Calculated properties

Within GW (G0W0@PBE), antifluorite Mg2C is found to have a theoretical smallest direct gap of 2.183 eV. Within DFT-PBE, O4 Se1 Zn1 [Pnma] (fixed ZnSO4 cell) is found to have a mean distance to the nearest neighbour of 1.719 Å and a mean distance from the Se site to its 4 nearest neighbours of 1.669 Å. Nb1 Si2 Ti1 [Fm-3m] was studied in r2SCAN+rVV10, where its formation energy equals -0.2 eV/atom. Ag3Bi [Pm-3m] was studied in DFT-PBE, where its volume equals 21 Å³/atom. B4 Ca1 Fe4 [P4_2/n] was studied in DFT-PBE, where its magnetic moment equals 0.2 μB/atom. N2 Sc1 Y1 [P4/mmm] (uniaxial strain ε = -4.5% along [100]) was studied in DFT-r2SCAN (remark: without LO-TO splitting), where its highest zone-center phonon equals 524 cm-1. Hf2 Se8 Si1 Zr1 [Amm2] (at 1.5 GPa) was studied in PBE+D3(BJ), where its lattice constant a equals 5.209 Å, its lattice constant b equals 7.390 Å, its lattice constant c equals 14.75 Å, its density equals 6.481 g/cm³, its mean distance to the nearest neighbour equals 2.509 Å and its shortest distance from Hf to its first shell of neighbours equals 2.537 Å. Within optB88-vdW, RuSbS [P21/c] is found to have a volume of 19 Å³/atom. Within DFT-PBEsol, Ba1 O6 Sr1 Ta2 [Amm2] is found to have a volume of 13 Å³/atom. Within DFT-PBEsol, ZrMoN2 [R-3m] (at 5 GPa) is found to have a density of states within about 0.2 eV of the Fermi level of 0.515 states/eV per atom and a mean Fermi velocity of 5.041 10⁵ m/s. Within rev-vdW-DF2, Cl3 Si1 [C2/m] (remark: without LO-TO splitting) is found to have a highest zone-center phonon of 597 cm-1. matlockite-type BaFCl [P4/nmm] was studied in DFT (LDA), where its theoretical smallest direct gap equals 5.549 eV. A sheet of Hf2 S6 Zr1 (isotropic in-plane strain of +1%) was studied in PET-OMat-S (machine-learned potential), where its energy relative to the unstrained cell equals 2.196 meV/atom and its mean in-plane stress, positive in tension equals 0.884 N/m. Al4 Ga3 N8 Sc1 [Cm] was studied in DFT-r2SCAN, where its formation energy equals -1.3 eV/atom. Within PBE+U, Fe4 Mg1 O8 Zn1 [R3m] is found to have a magnetic moment of 0.7 μB/atom. As measured, Mg0.5Zn0.5Fe2O4 (alloy, Fd-3m) has a saturation moment per atom of 0.7 μB. Ca2 O6 Sn1 Ti1 [P4/mmm] was studied in rigid-ion Morse (force field), where its shear modulus (Hill average) equals 99.33 GPa, its Young's modulus (Hill average) equals 248.6 GPa, its elastic constant C11 equals 301.8 GPa, its elastic constant C12 equals 96.35 GPa, its elastic constant C13 equals 98.91 GPa and its elastic constant C33 equals 308.7 GPa.